- SiMe3Cl adsorbed on fluorinated anatase TiO2(001), with 4.7 terminal F per nm², coverage 0.78 × 10¹⁴ cm⁻², molecular state: r2SCAN+rVV10 (remark: the real surface's reconstruction is left out; at best metastable, as a reacted form is lower in r2SCAN+rVV10) shortest adsorbate–surface Cl–Ti distance 2.60 angstrom, largest change in Si–Cl bond distance upon adsorption 0.060 angstrom